DFT results

formula; symmetry; case; functional; calculated band gap [eV]
KGeNO; Pca21; (100) face, 5.7 Å thick film; HISS+SOC; 4.05